Simulation summary

Crystal & Space group & Theory & Calculated lowest direct bandgap [eV] & Density [g cm⁻³] \\
\hline
BaFeH8 & No. 119 & HSE06 hybrid DFT & 4.38 & 3.63 \\